Calculated properties

compound & symmetry & case & functional & remark & result \\
\hline
CuPt-ordered Ga0.5Al0.5As & R3m & (11-20) surface plane, thickness t = 4.1 Å & LDA & - & ionization potential (IP) 5.6 eV \\
CdHgSSe & P3m1 & - & MACE-MPA-0+D3(BJ) (machine-learned potential) & - & shear modulus (VRH average) 10.96 GPa; polycrystalline Young's modulus (Hill) 30.62 GPa; C11 63.62 GPa; C12 44.60 GPa; C13 36.90 GPa; C33 80.59 GPa \\
ZrPtGe2 & Pmn21 & (010) surface, 12.5 Å film & MACE-MPA-0 (machine-learned potential) & - & E_surf 1.1 J m⁻² \\
GeMg2O4 & P-3m1 & P_O (site 1 of 2), 1 out of 16 & PBE & - & total spin moment ms of the cell 0.998 μ_B; maximum site-projected spin moment 0.301 μ_B \\
Bi2S3Sb2Te3 & Cm & - & PET-OMat-S+D3(BJ) (machine-learned potential) & - & shear modulus (VRH average) 17.65 GPa; polycrystalline Young's modulus (Hill) 44.72 GPa; νH 0.267 \\
CN2Ta3 & P-6m2 & - & PBE & - & cell parameter a 2.987 Å; c 8.659 Å \\
MgCdZn3S5 & R3m & - & PBE+D3(BJ) & - & electron effective mass m* 0.18 m0 \\
MoS4Zr & R3m & Ta_Zr, 1 out of 4 & rev-vdW-DF2 & doubtful & DOS within ~0.4 eV of EF 0.282 states/eV per atom \\
Bi2CaMn & P4/nmm & (100) surface plane, thickness t = 9.1 Å & PBE & not the ground state & DOS within ~0.2 eV of EF 0.650 states/eV per atom; spin polarization P close to the Fermi level 25.36 %; maximum site-projected spin moment 3.386 μ_B \\
RbAuO2 & Cmcm & (100) surface, 9.4 Å film & PBEsol & - & calculated bandgap 1.1 eV \\
N2OSiTi & Cc & (010) surface plane, thickness t = 8.7 Å & PBEsol & - & CBM depth below vacuum 3.4 eV \\
rocksalt CZr & - & N_C, 1 out of 16 & MACE-MPA-0 (machine-learned potential) & - & ΔE_sub -2.0 eV \\